bare Ru(0001), reaction RuO4 → RuO3* + O* at a full inhibitor layer of 1,3-dimethylimidazol-2-ylidene (bound by IMe → C5H7N2* + ½ H2; 3.8 per nm²), less one molecule per cell,, 1.57 nm² cell
functional: optB88-vdW//r2SCAN+rVV10
remark: not checked against measurements; a structure isn't fully relaxed; its electronic state is in doubt; other bonds change too
reaction energy before product desorption, relative to the separated reactants: -5.07 eV

cyclo[C(CHCH₃)CHCHCHCHCH](ads) + O(ads) → cyclo[C(CHCH₂)CHCHCHCHCH](ads) + OH(ads) on Mo(111)
functional: optB88-vdW//rev-vdW-DF2
remark: not checked against measurements
reaction energy relative to isolated adsorbed species, without coadsorbate interactions: 0.37 eV